DFT results

DFT-HSE06 predicts that an added F atom (bonded to 1 Si at 1.58 Å; 5.4 Å into the amorphous SiO2 from the interface) at an O dangling bond (backed by one Si) with F in place of the O (charge 0; 5.4 Å into the amorphous SiO2 from the interface) in a stack of atomistic model 3 of SiO2 on the (001) surface of silicon (remark: one small model of the interface) has an intrinsic-atomic-orbital (IAO) charge of F (ground state) of -0.55 e.
DFT-HSE06 predicts that an added F atom (bonded to 1 Si at 1.59 Å; 0.7 Å into the amorphous SiO2 from the interface at the Si face (0001) of 4H-SiC) at a Si dangling bond (backed by three C) with added F (charge 0; 0.1 Å into the 4H-SiC from the interface at the Si face (0001) of 4H-SiC) in a stack of SiO2 on the polar planes of SiC (4H polytype, model 2) (remark: one small model of the interface) has an intrinsic-atomic-orbital (IAO) charge of F (ground state) of -0.52 e.
DFT-HSE06 predicts that an added F atom (bonded to 3 Ga at 1.95 to 2.19 Å; 1.1 Å into the β-Ga2O3 from the interface) at an O vacancy with added F (charge +1; 1.1 Å into the β-Ga2O3 from the interface) in a stack of amorphous Al2O3 on β-Ga2O3(-201) (remark: one small model of the interface; the glass has partly ordered) has an intrinsic-atomic-orbital (IAO) charge of F (ground state) of -0.42 e.
DFT-HSE06 gives an added F atom (bonded to 1 Si at 1.60 Å; 4.1 Å into the amorphous Si4O5N2 from the interface) at a Si dangling bond (backed by two N and one O) with added F (charge 0; 4.1 Å into the amorphous Si4O5N2 from the interface) in a stack of Si4O5N2/Si(001) interface (remark: one small model of the interface) an intrinsic-atomic-orbital (IAO) charge of F (ground state) of -0.55 e.